Calculated properties

[r2SCAN meta-GGA] Ti5Si3 [P6_3/mcm], Fe diffusion by exchange with a vacancy, Ti-site substitutional–vacancy pair, vacancy also on the Ti site: Fe magnetic moment in the lowest-energy configuration = 2.26 μB, ground-state relaxation volume = -12.9 Å³, nearest iron-silicon separation in the lowest-energy state = 2.54 Å, nearest iron-titanium separation in the lowest-energy state = 2.55 Å
[optB86b-vdW on r²SCAN geometries] MoN [Pnma], Fe hopping between interstitial positions, a > c > b: Fe magnetic moment at the saddle point = 0.32 μB